Compound	System	Theory	Remark	Result
bare α-Al2O3(0001)	surface Al atom (bonded to 5 O; 0.6 Å below the adsorbate-free surface's top heavy atom) beside reacted Ta(NMe2)5 (split into C8H24N4Ta (on Al and O) and C2H6N (on Al)), coverage 0.73 per nm²	PBEsol ΔSCF on r2SCAN+rVV10 geometries	its lab check passed, but had no case like this; its calibration, in a metal, may not carry over; other products may be lower	core-level Al 2p3/2 binding energy (from the vacuum level of the adsorbate-free surface, calibrated to one measured line) 78.01 eV
clean RuAl(110) surface	surface Al atom (bonded to 6 Ru and 2 Al, and to F of the adsorbate; level with the adsorbate-free surface's top heavy atom; one of 2 alike) beside reacted MoF6 (split into F5Mo (on Al and Ru) and F (on Al and Ru)), surface concentration Γ = 1.00 nm⁻²	r2SCAN ΔSCF on r2SCAN+rVV10 geometries	its lab check passed, but had no case like this; its calibration, in a metal, may not carry over; other products may be lower	core-level Al 2p3/2 binding energy (from the Fermi level, calibrated to one measured line) 72.38 eV